crystal & case & functional & remark & C_Q(⁶⁷Zn) [MHz] \\
\hline
InGaZnO4 (amorphous, low density, 5.53 g/cm³) & Zn atom (bonded to 4 O at 1.90 to 2.00 Å), quenched structure 7, no defects & LAK on r2SCAN geometries & such values missed their lab check; a learned potential made the glass & 24.5 \\